With r²SCAN+rVV10, we obtain for a neutral F interstitial in MnTe2S6 (space group C2/m) (27-atom cell) a net spin magnetization integrated over the cell of 10 μ_B and a highest spin moment of any atom of 3.678 μ_B.

Calculations on a neutral In vacancy (site 1 of 4) in In4AlP2As3 (space group Cm) (30-atom cell) with LDA yield a net spin magnetization integrated over the cell of 1.077 μ_B and a highest spin moment of any atom of 0.134 μ_B.

With PBEsol, we obtain for a neutral N vacancy (5-fold site) in Ca2VN3 (space group Cmc21) (36-atom cell) a net spin magnetization integrated over the cell of 1 μ_B and a highest spin moment of any atom of 0.288 μ_B.

With LDA, we obtain for an indium-on-zinc substitution (In(Zn)) in Zn3Al2Se6 (space group #146) (In doping level: 16.7%) (remark: doubtful) a net spin magnetization integrated over the cell of 0.004 μ_B and a highest spin moment of any atom of 0.001 μ_B.

Calculations on a lanthanum-on-barium substitution (La(Ba)) in LiBaP (space group #187) (site fraction 1/8) with PBEsol (remark: doubtful: the moment doesn't fit the electron count, so bands are partly filled on this k-mesh) yield a net spin magnetization integrated over the cell of 0.778 μ_B and a highest spin moment of any atom of 0.113 μ_B.

With PBEsol, we obtain for a lithium-on-nickel substitution (Li(Ni)) in La3NiAlS7 (space group #173) (site fraction 1/4) (remark: not the ground state) a net spin magnetization integrated over the cell of 5 μ_B and a highest spin moment of any atom of 1.060 μ_B.

Calculations on a neutral Ga vacancy (site 1 of 6) in InGa6As7 (space group R3m) (42-atom cell) with r2SCAN yield a net spin magnetization integrated over the cell of 1 μ_B and a highest spin moment of any atom of 0.213 μ_B.

With HSE03, we obtain for an iridium-on-cobalt substitution (Ir(Co)) (site 3 of 3) in Mn3Co5Ni2 (space group #123) (Ir doping level: 20%) (remark: not the ground state; doubtful) a net spin magnetization integrated over the cell of 19.92 μ_B and a highest spin moment of any atom of 3.841 μ_B.

Calculations on Al substituting for P (site 1 of 5) in BeP2 (space group C2/c) (1 in 16) with PBEsol (remark: doubtful) yield a net spin magnetization integrated over the cell of 0.222 μ_B and a highest spin moment of any atom of 0.031 μ_B.

With r2SCAN, we obtain for an antimony-on-tellurium substitution (Sb(Te)) in Ba2OTe (space group #129) (Sb doping level: 25%) a net spin magnetization integrated over the cell of 1 μ_B and a highest spin moment of any atom of 0.284 μ_B.

Calculations on a barium-on-rubidium substitution (Ba(Rb)) in RbCuO2 (space group #15) (site fraction 1/8) with LDA (remark: doubtful: the moment doesn't fit the electron count, so bands are partly filled on this k-mesh) yield a net spin magnetization integrated over the cell of 0.810 μ_B and a highest spin moment of any atom of 0.152 μ_B.

Calculations on a neutral germanium monovacancy (V(Ge)) (site 1 of 2) in a sheet of ordered Sn0.5Ge0.5Se (32-atom simulation cell) with HISS (remark: doubtful) yield a net spin magnetization integrated over the cell of 2 μ_B.

Calculations on a neutral F vacancy in HCuOF (space group P21/c) (32-atom cell) with r²SCAN+D4 yield a net spin magnetization integrated over the cell of 1 μ_B and a highest spin moment of any atom of 0.720 μ_B.

Calculations on an arsenic-on-carbon substitution (As(C)) in H3Sn2PCO3Cl2 (space group #2) (site fraction 1/4) with rVV10 yield a net spin magnetization integrated over the cell of 1 μ_B and a highest spin moment of any atom of 0.136 μ_B.

With BLYP, we obtain for a bismuth-on-selenium substitution (Bi(Se)) in Ag3NO3Se (space group #161) (site fraction 1/4) (remark: doubtful) a net spin magnetization integrated over the cell of 0.075 μ_B and a highest spin moment of any atom of 0.009 μ_B.

Calculations on molybdenum at a substitutional site (Mo(Ge)) in germanium (Ge) (space group #164) (site fraction 1/36) with r²SCAN+D3(BJ) yield a net spin magnetization integrated over the cell of 2 μ_B and a highest spin moment of any atom of 1.507 μ_B.